{"compound": "C2NiW2", "space_group": "Pmm2, orthorhombic", "method": "DFT (r2SCAN)", "formation enthalpy [eV per atom]": -0.10}
{"compound": "BMg2N4P", "space_group": "I-4, tetragonal", "method": "DFT (r2SCAN)", "bulk modulus K [GPa]": 207}
{"compound": "BaCo4N2", "space_group": "P-1, triclinic", "method": "DFT (r2SCAN)", "remark": "the magnetic order is undecided", "largest atom-resolved magnetic moment [μB]": 1.96, "J_s [T]": 0.89, "magnitude of the spin polarization at the Fermi level [%]": 38}
{"compound": "O4RhV", "space_group": "P-1, triclinic", "method": "DFT (r2SCAN)", "cell volume per atom [Å³ per atom]": 9.9}